fluorinated (111)-oriented slab of bixbyite In<sub>2</sub>O<sub>3</sub> with 10.1 × 10¹⁴ fluorine atoms per cm², etch step HCl(g) → Cl (on 1 In) + H (on 1 O) (HCl splitting its H-Cl bond, starting over In and O), surface area of 1.78 nm² per cell
functional: HSE06-D3(BJ)//r2SCAN+rVV10
remark: not checked against measurements; the surface has many forms, and lower ones may exist
adsorption energy before reaction (negative if bound): -0.32 eV
reaction energy (from the separated reactants to the product): -0.89 eV

gas-phase dissociative ionization e⁻ + Hf(NMe2)3(NSi2H6) → Hf(NMe2)2(NSi2H6)⁺ (rearranged) + NMe2 + 2 e⁻
functional: r2SCAN-D4//ωB97X-D3(BJ)
remark: not checked against measurements
thermochemical threshold energy at 0 K: 8.91 eV